Simulation summary

Q: What does RPBE give for a neutral Mg-on-Zn antisite in MgZnO2 in P-4m2 (64-atom cell, from the pure elements) (remark: doubtful: it includes the strain energy of another functional's geometry)?
A: The defect formation energy is -2.1 eV.

Task: estimate the PBE result for Cl substituting for C (site 1 of 3) in Hf6C5 in C2/m (20% Cl).
Answer: N(E) within ~0.4 eV of EF 0.350 states/eV per atom